DFT results

With PET-OMat-S (machine-learned potential), we obtain for the indium aluminum nitride InAlN2 (P3m1, no. 156) (-4.5% uniaxial strain along [0001]) a volume per atom of 13 Å^3/atom.
Calculations on the rubidium iron cobalt fluoride Rb3FeCo2F9 (P6_3/mmc, no. 194) with PBE+U yield a volume per atom of 16 Å^3/atom.
Calculations on PbSiGe6 (Amm2, no. 38) (-1.6% uniaxial strain along [010]) with PBEsol+D3 yield a volume per atom of 24 Å^3/atom.
Calculations on HfTi2SiO8 (Pm, no. 6) (+3% uniaxial strain along [010]) with DFT-PBEsol yield a volume per atom of 10 Å^3/atom.